Compound  System  Functional  Result
2×1 reconstruction of the clean Si(001) surface  reaction Ge2H6(g) → Ge2H5* + H* (dissociative adsorption; Ge2H5 goes to the Ge atom and H to the Si atom) at neighbouring atoms of two dimers in one row (bare Si and bare Ge), 2.36 nm² cell  r2SCAN+rVV10  R(Ge-Ge) in the transition-state geometry, new bond 3.05 Å; transition-state interatomic distance of the H–Si bond made in the reaction 1.76 Å; transition-state interatomic distance of the Ge–H bond broken in the reaction 1.73 Å; lower bound on the imaginary frequency of the transition state 127 1/cm
clean Ge(111)-(2×2) with adatoms  reaction Ge2H6(g) → GeH3* + GeH3* (dissociative adsorption; GeH3 goes to the Ge adatom and GeH3 to the Ge rest atom) at an adatom and the nearest rest atom (bare Ge and bare Ge), 1.66 nm² cell  r2SCAN+rVV10  Ge-Ge distance at the transition state (a bond that the reaction forms, shorter of two) 2.80 Å; Ge-Ge distance at the transition state (a bond that the reaction forms, longer of two) 2.86 Å; d(Ge–Ge) at the TS (bond cleaved) 2.70 Å; lower bound on the imaginary frequency of the transition state 191 1/cm